DFT results

melt-quenched amorphous TiO2-GeO2-Nb2O5 (molar ratio 66.7:24:9.3) by r²SCAN+rVV10 (remark: a learned potential made the glass) → high-frequency dielectric constant ε∞ 4.70, static permittivity εs 19.8